[r2SCAN meta-GGA] CoPtB [Fdd2]: EFG Vzz (Pt) = -12.4 ×10²¹ V/m², asymmetry parameter of the electric field gradient at Pt = 0.66
[r²SCAN+rVV10] C18H13AuFP [P-1], 197Au Mössbauer resonance: QS(Au) = -8.75 mm/s, EFG Vzz (Au) = -82.0 ×10²¹ V/m², asymmetry parameter of the electric field gradient at Au = 0.18
[r²SCAN+rVV10] stannite Cu2CdSiTe4 [I-42m], neutral Si vacancy, Si-rich limit (remark: ends as Cu on Si's site, 4.2 Å from a vacancy of Cu): E_f = 1.13 eV
[r²SCAN + SOC] CsRbEu2Bi2 [P4mm]: m_orb(Eu) for M ∥ a = -0.049 μB
[r2SCAN meta-GGA] chalcopyrite CuAlS2 [I-42d], neutral Al vacancy, Al-rich (remark: ends as Cu on Al's site beside a vacancy of Cu): E_f = 3.88 eV
[r2SCAN meta-GGA] MgIrGa [P-6m2]: energy above the convex hull = 49 meV/atom
[r²SCAN with HSE06 band edges] Ruddlesden-Popper Sr2TiO4 [I4/mmm], interstitial Sr, in the growth that favours it most (remark: further charges may be stable): defect formation energy at mid-gap = 0.39 eV
[r²SCAN + SOC] SrGaAs [Pnma] (remark: The undoped crystal's own electrons and holes change the coefficient by 10 μV/K or more up to 10²⁰ per cm³ at 300 K, up to 10²⁰ at 600 K and up to 10²⁰ at 900 K, and the second set's often at heavier doping and lower temperature too. Those values hang on the overlap, and on giving electrons and holes the same relaxation time. r2SCAN can close a real gap): intrinsic a-axis thermopower at 300 K = -8 uV/K
[r2SCAN meta-GGA] Cu2FeSn3S8 [R-3m]: EFG Vzz (Cu) = 0.43 ×10²¹ V/m², asymmetry parameter of the electric field gradient at Cu = 0.80, Cu NQCC (absolute value) = 2.31 MHz, highest zero-field quadrupole resonance frequency of the Cu nuclei = 1.27 MHz, EFG Vzz (Fe) = 16.1 ×10²¹ V/m², asymmetry parameter of the electric field gradient at Fe = 0.15
[r²SCAN+rVV10] Tm6CoBi2 [P-62m]: energy above the convex hull = 8 meV/atom
[r2SCAN meta-GGA] W3Ti on amorphous SiO2 (remark: a learned potential made the glass): work of separation with slabs frozen at the interface geometry = 1.859 J m-2
[r²SCAN+rVV10] cubic YN(100)/tetragonal AlInP2(001) [zincblende (100)]: interfacial work of separation = 1.66 J m-2, smallest cross-interface atomic separation = 1.86 angstrom, interfacial dipole energy = -1.62 eV
[r2SCAN meta-GGA] WMnP [Pnma]: ΘCW = 7.6 K, slowest spin-wave velocity vsw = 38 km s⁻¹
[r2SCAN meta-GGA] KBe2B3O7 [C2/c], temp. 600 K: intragrain lattice thermal conductivity along a for a grain size of 100 nm = 3.3 W/(m·K), lattice thermal conductivity along the b axis within a single 100 nm grain = 3.0 W/(m·K), intragrain lattice thermal conductivity along c for a grain size of 100 nm = 1.6 W/(m·K)
[r2SCAN meta-GGA] YSc3(BO3)4 [P-1]: polaron mass for electrons = 5.1 m_e
[r²SCAN + SOC] LaVGe [P4/nmm]: magneto-crystalline anisotropy energy density K_MCA = 0.12 MJ/m³, magnetocrystalline anisotropy energy = 0.052 meV per magnetic atom
[r²SCAN with HSE06 band edges] LiTlNd2Mo4O16 [C2/c], Nb on Mo's site, site 8f at 0.02 0.06 0.09, in the growth that favours it most (remark: further charges may be stable): formation energy at the VBM for charge state 0 = 1.33 eV, formation energy at the VBM for charge state -1 = 2.48 eV
[HSE06 + SOC] CsH5P2O6 [C2/c], hole transport (remark: The holes are so heavy that they may hop rather than move in bands, which the calculation assumes): thermopower at 300 K for a doping level of 1e+18 cm⁻³ = 760 uV/K, thermopower at 300 K for a doping level of 1e+19 cm⁻³ = 562 uV/K, thermopower at 300 K for a doping level of 1e+20 cm⁻³ = 364 uV/K, thermopower at 300 K for a doping level of 1e+21 cm⁻³ = 170 uV/K
[r2SCAN meta-GGA] Sr4RhSb [C2/c]: EFG Vzz (Sb) = 6.52 ×10²¹ V/m², asymmetry parameter of the electric field gradient at Sb = 0.45, Sb NQCC (absolute value) = 85.6 MHz, highest zero-field quadrupole resonance frequency of the Sb nuclei = 24.8 MHz
[HSE06 + SOC] In0.125Al0.25Ga0.625Sb/In0.4375Al0.4375Ga0.125As0.375Sb0.625 heterojunction (substrate: InAs(110)): conduction-band offset (In0.4375Al0.4375Ga0.125As0.375Sb0.625 minus In0.125Al0.25Ga0.625Sb) = -0.184 eV, calculated band gap of In0.4375Al0.4375Ga0.125As0.375Sb0.625 = 0.944 eV
[r2SCAN meta-GGA] CaYPtGa [Amm2]: EFG Vzz (Pt) = 33.2 ×10²¹ V/m², asymmetry parameter of the electric field gradient at Pt = 0.69
[r2SCAN meta-GGA] Na2SeO3 [P21/c]: polaron mass for electrons = 5.8 m_e
[r²SCAN with HSE06 band edges] tetragonal zircon bismuth orthovanadate, Si substituting for vanadium, growth conditions most conducive to defect formation (remark: further charges may be stable): defect formation energy at mid-gap = 0.40 eV
[r²SCAN + SOC] Sr2MnSnO6 [Fm-3m]: Mn orbital moment for magnetization along the c axis = -0.019 μB, m_orb(Mn) for M ∥ a = -0.018 μB